Computed values

We ran r2SCAN+rVV10, against HSE06's band edges on a H interstitial defect (H(i)) in anorpiment (As2S3) and found that its deepest defect energy level (above the VBM or below the CBM, whichever is closer) is 1.24 eV, its donor CTL below the CB minimum is 1.24 eV and its acceptor level of interstitial hydrogen above the valence-band maximum is 1.40 eV.
We ran r2SCAN+rVV10 on BaSrScAlPo5 in Pnma and found that its computed bandgap is 0.90 eV.
We ran r2SCAN+rVV10 on YOBr in P4/nmm and found that its computed bandgap is 4.90 eV.
When a neutral O-site vacancy (V(O)) in BeCrO4 in I-4 is calculated with r2SCAN+U, the change in total supercell magnetisation on introducing a vacancy is 2 Bohr magnetons.
When a (112)-oriented InCl surface in Cmcm is calculated with r2SCAN+rVV10, the surface formation energy is 0.23 J/m².
We ran HSE on LiIn(CO3)2 in R-3 and found that its computed bandgap is 5.41 eV.
When LaPt2 in P63/mmc is calculated with r²SCAN, the ΔEf is -1.08 eV/atom.
We ran r2SCAN+rVV10 on Mg2GaSbO6 in R3 and found that its average electron effective mass is 0.37 m₀.